{"compound": "Hg2S2Te3Zn3", "space_group": "R3m", "system": "biaxial ε∥ = -1%, (10-10) plane", "method": "r2SCAN", "lattice parameter a [Å]": 4.282, "c-axis lattice parameter [Å]": 51.83, "ρ [g/cm³]": 6.388, "mean distance to the closest neighbouring atom [Å]": 2.495, "shortest Te–neighbor distance in the first coordination shell [Å]": 2.615, "d_max from Te to its first coordination shell [Å]": 2.794}
{"compound": "Ge3SiTa4Ti4", "space_group": "Amm2", "system": "biaxial ε∥ = +2.4%, (100) plane", "method": "PBEsol", "lattice parameter a [Å]": 5.265, "b-axis length [Å]": 5.441, "c-axis lattice parameter [Å]": 14.42, "ρ [g/cm³]": 9.338, "mean distance to the closest neighbouring atom [Å]": 2.646, "shortest Ge–neighbor distance in the first coordination shell [Å]": 2.651}
{"compound": "B2C2Y", "space_group": "I4/mcm", "method": "r2SCAN", "lattice parameter a [Å]": 5.331, "c-axis lattice parameter [Å]": 7.199, "ρ [g/cm³]": 4.369, "mean distance to the closest neighbouring atom [Å]": 1.750}
{"compound": "half-Heusler GePdTi", "method": "r2SCAN", "lattice parameter a [Å]": 5.917, "ρ [g/cm³]": 7.275, "mean distance to the closest neighbouring atom [Å]": 2.562, "average bond length from Pd to its 8 closest atoms [Å]": 2.562}
{"compound": "alpha-strontium uranate", "measured": "a = 3.99, c = 18.37 Å", "method": "r2SCAN", "lattice parameter a [Å]": 3.921, "c-axis lattice parameter [Å]": 18.55, "ρ [g/cm³]": 7.858, "mean distance to the closest neighbouring atom [Å]": 2.178}
{"compound": "BeSeTeZn", "space_group": "Pmm2", "system": "+1.5% [001] uniaxial strain", "method": "r2SCAN", "lattice parameter a [Å]": 3.959, "b-axis length [Å]": 3.990, "c-axis lattice parameter [Å]": 5.770, "ρ [g/cm³]": 5.119, "mean distance to the closest neighbouring atom [Å]": 2.389, "shortest Zn–neighbor distance in the first coordination shell [Å]": 2.468}
{"compound": "Cs3F2H", "space_group": "P-3m1", "method": "r2SCAN", "lattice parameter a [Å]": 4.316, "c-axis lattice parameter [Å]": 10.64, "ρ [g/cm³]": 4.237, "mean distance to the closest neighbouring atom [Å]": 3.039, "average bond length from Cs to its 6 closest atoms [Å]": 3.059}
{"compound": "Cd2InO8Sc3", "space_group": "R-3m", "system": "biaxial ε∥ = -1.2%, (0001) plane", "method": "r2SCAN", "lattice parameter a [Å]": 6.316, "c-axis lattice parameter [Å]": 15.88, "ρ [g/cm³]": 5.472, "mean distance to the closest neighbouring atom [Å]": 2.127, "shortest O–neighbor distance in the first coordination shell [Å]": 2.112, "d_max from O to its first coordination shell [Å]": 2.192}